Computed values

formula & space group & system & theory & result \\
\hline
Ba3ZnP2O & No. 123 & pressurized to 4.5 GPa & evGW@r2SCAN & calculated band gap 1.26 eV \\
CaY2ZrO6 & R3 & +4.5% shear strain between [0001] and [11-20] & HSE & electron effective mass 0.61 m_e \\
Mn2AlGa & No. 123 & - & HSE & calculated band gap 0.00 eV \\
TbNiC2 & No. 38 & - & r²SCAN & magnetic moment 1.53 μB/atom \\
C10HgMn2O10 & No. 2 & pressurized to 3 GPa & optPBE-vdW & calculated smallest direct gap 2.755 eV \\
Mn2CoPt & No. 65 & with the lattice vectors of Mn2CoNi & GGA-PBEsol & density of states within about 0.2 eV of the Fermi level 1.293 states/eV per atom; mean Fermi velocity 3.408 10⁵ m/s; spin polarisation near the Fermi level -3.94 %; magnetocrystalline anisotropy (positive for an easy axis) 0.007 meV/atom; magnetocrystalline anisotropy per volume (positive for an easy axis) 0.111 MJ/m³; orbital moment of the most magnetic element 0.001 μB \\
TiPt5P & No. 123 & (001)-plane biaxial strain: +3% & r²SCAN & lattice constant a 4.054 Å; lattice constant c 6.662 Å; density 15.99 g/cm³; mean distance to the nearest neighbour 2.566 Å; shortest distance from Ti to its first shell of neighbours 2.778 Å; longest distance from Ti to its first shell of neighbours 2.867 Å \\
Zn2AlNS2 & No. 36 & - & evGW0@PBEsol & calculated smallest direct gap 3.813 eV \\